Calculated properties

According to the RPA on the bulk modulus (on r²SCAN's orbitals), Hf₃Zr₂Ni₂ intermetallic (C2/m, monoclinic) has a bulk modulus by the RPA of 128 GPa.
At the the RPA on the bulk modulus (on r²SCAN's orbitals) level, YTh3As4 (Pm-3m) shows a bulk modulus by the RPA of 105 GPa.
At the the RPA on the bulk modulus (on r²SCAN's orbitals) level, Y₄Au₂O (yttrium gold oxide) (I4/mmm, tetragonal) shows a bulk modulus by the RPA of 90.2 GPa.
At the the RPA on the bulk modulus (on r²SCAN's orbitals) level, YZr₅N₆ (yttrium zirconium nitride) (C2/m, monoclinic) shows a bulk modulus by the RPA of 251 GPa.
At the the RPA on the bulk modulus (on r²SCAN's orbitals) level, C15 Ni₂Sc shows a bulk modulus by the RPA of 158.2 GPa.
According to the RPA on the bulk modulus (on r²SCAN's orbitals), Ba₂GeTe₂Se₂ (P2₁/m, monoclinic) has a bulk modulus by the RPA of 29.4 GPa.
Experiment gives Al (Fm-3m) a bulk modulus of 70 GPa. According to the RPA on the bulk modulus (on r²SCAN's orbitals), face-centered cubic aluminium has a bulk modulus by the RPA of 85.2 GPa.
At the the RPA on the bulk modulus (on r²SCAN's orbitals) level, HgAg₂GeSe₄ (I4̄2m, tetragonal) shows a bulk modulus by the RPA of 56 GPa.
Measurements on CuAlSe2 (I-42d) find a bulk modulus of 84 GPa (chalcopyrite). At the the RPA on the bulk modulus (on r²SCAN's orbitals) level, chalcopyrite copper aluminum selenide shows a bulk modulus by the RPA of 71.5 GPa.
At the the RPA on the bulk modulus (on r²SCAN's orbitals) level, Nb₃GaSi (niobium gallium silicide) (Cmmm, orthorhombic) shows a bulk modulus by the RPA of 189 GPa.
At the the RPA on the bulk modulus (on r²SCAN's orbitals) level, L21 AlAu₂Sc shows a bulk modulus by the RPA of 134.1 GPa.
According to the RPA on the bulk modulus (on r²SCAN's orbitals), Sc₂TiO₅ (scandium titanium oxide) (Cmc2₁, orthorhombic) has a bulk modulus by the RPA of 174 GPa.
At the the RPA on the bulk modulus (on r²SCAN's orbitals) level, Mo₃CoB₃ (molybdenum cobalt boride) (Cmcm, orthorhombic) shows a bulk modulus by the RPA of 307 GPa.
At the the RPA on the bulk modulus (on r²SCAN's orbitals) level, CdAl4Sb4S (R3m) shows a bulk modulus by the RPA of 58.2 GPa.
According to the RPA on the bulk modulus (on r²SCAN's orbitals), InAl2As3 (Cc) has a bulk modulus by the RPA of 70.8 GPa.
At the the RPA on the bulk modulus (on r²SCAN's orbitals) level, ordered Mg₀.₅Cd₀.₅S (P4̄m2, tetragonal) shows a bulk modulus by the RPA of 63 GPa.